First-principles data

- bare Ru(0001) versus β-Si3N4(0001) with 6.0 Si-H and 6.0 NH per nm², initial uptake of tricarbonyl(2,3-dimethylbutadiene)ruthenium with no inhibitor, precursor at 10 Pa: transition-state theory on rev-vdW-DF2//r2SCAN+rVV10 (no better than guessing on published processes) (remark: this method missed its lab check on sticking probabilities; first steps on ideal surfaces, not a film's selectivity; the limits are for a further step that takes 1 s or no time; this approach missed its lab check on selectivity; uptake on Ru(0001) may be too high) lower limit of log10 of the uptake rate on Ru(0001) over that on H-terminated Si3N4 (150 °C) 22.8, lower limit of log10 of the uptake rate on Ru(0001) over that on H-terminated Si3N4 (250 °C) 19.4, lower limit of log10 of the uptake rate on Ru(0001) over that on H-terminated Si3N4 (350 °C) 17.0, upper limit of log10 of the uptake rate on Ru(0001) over that on H-terminated Si3N4 (150 °C) 25.9, upper limit of log10 of the uptake rate on Ru(0001) over that on H-terminated Si3N4 (250 °C) 21.7, upper limit of log10 of the uptake rate on Ru(0001) over that on H-terminated Si3N4 (350 °C) 18.8